Computed values

Ti2GaSnGe2 [P1] | r2SCAN meta-GGA | Sn–neighbour distance averaged over the 12 closest atoms 2.955 Å
Ag21AlSn2 [Immm] | DFT (PBEsol) | Sn–neighbour distance averaged over the 12 closest atoms 2.912 Å
Fe10Ga5Sn [Immm] | DFT (PBEsol) | Sn–neighbour distance averaged over the 12 closest atoms 2.666 Å
ScSnGe2 [Cmcm] | r2SCAN meta-GGA | Sn–neighbour distance averaged over the 12 closest atoms 3.127 Å